| Crystal | Space group | Theory | Energy of formation [eV/atom] |
|---|---|---|---|
| rhombohedral GaIn3O6 | R3, rhombohedral | PBE | -1.59 |